First-principles data

According to r2SCAN meta-GGA, SiO2 (space group P41212) (α-cristobalite structure, in tension along [110], other stresses relaxed) (remark: past the first instability in r2SCAN) has a volume change (at 7.5% tensile strain) of 9.7 %, a volume change (at 10% tensile strain) of 13.7 %, a volume change (at 12.5% tensile strain) of 17.7 %, a volume change (at 13.1% tensile strain) of 18.9 %, a volume change (at 13.8% tensile strain) of 20.0 % and a volume change (at 14.4% tensile strain) of 20.5 %.